First-principles data

Calculations on the Ag(Mo) defect in 2H-MoS2 with DFT-HSE06 (remark: less sure for a partly filled d or f shell; a charge may not be stable) yield a (-/2-) thermodynamic transition level above the valence band edge of 1.14 eV and a (-/2-) thermodynamic transition level below the conduction band edge of 0.21 eV.